When Rh(CH2CHCHCH2)Cp adsorbed on Rh(111) precovered with 10.2 O per nm² (1.57 nm² cell) is calculated with rev-vdW-DF2, the shortest bond from adsorbate Rh to surface Rh is 2.77 Å, the shortest bond from adsorbate C to surface Rh is 2.16 Å, the longest Rh-C bond length within the adsorbate is 2.48 Å, the longest C-C bond length within the adsorbate is 1.48 Å, the Rh-H bond length within the adsorbate is 1.83 Å and the C-H bond length within the adsorbate is 1.15 Å.